Calculated properties

At the r2SCAN meta-GGA level, rhombohedral Gd3Ir7B2 (R-3m, no. 166) shows a heat of formation of -0.77 eV/atom.
According to r²SCAN+rVV10, monoclinic Cs5S2Cl (P21/c, no. 14) has a mean atomic volume of 39.8 A^3/atom.
At the r2SCAN meta-GGA level, Pb2TiTcO6 (Imm2) shows a heat of formation of -1.95 eV/atom.
According to HSE06 hybrid DFT, AgBI4 (I-4) has a calculated minimum direct band gap of 4.12 eV.
At the GGA-PBE level, tetragonal La2Pt2Sn (P4/mbm, no. 127) shows a crystallographic density Dx of 10.44 g/cm³, a signed distance to the hull of all other phases (positive above) of 10 meV atom⁻¹, a cohesive energy of 5.64 eV/atom and a total density of states (TDOS) at EF of 0.50 per eV per atom.
According to r²SCAN+U, MnPtO3 (R-3) has a crystallographic density Dx of 8.64 g/cm³ and a signed distance to the hull of all other phases (positive above) of 103 meV atom⁻¹.
According to r²SCAN+rVV10, monoclinic CsSiO2(OH) (Cc, no. 9) has a magnetization M of 0.00 Bohr magnetons per atom.
At the r²SCAN+rVV10 level, rhombohedral Cs2Ba2BiI3 (R-3m, no. 166) shows a calculated minimum direct band gap of 1.34 eV.
At the G₀W₀@r²SCAN (with r²SCAN's spin-orbit coupling added) level, tetragonal Ba2RhH5 (I4mm, no. 107) shows a calculated G0W0+SOC direct band gap of 0.90 eV and a calculated difference between the direct and fundamental band gaps (G0W0+SOC) of 0.02 eV.
According to r2SCAN meta-GGA, V2B3 (Cmcm) has an incompressibility of 294 GPa.
At the r2SCAN meta-GGA level, cubic ZrNiCu4 (F-43m, no. 216) shows a magnetization M of 0.00 Bohr magnetons per atom.
According to HSE06 hybrid DFT, RbTlO2 (R-3m) has a calculated minimum direct band gap of 2.17 eV.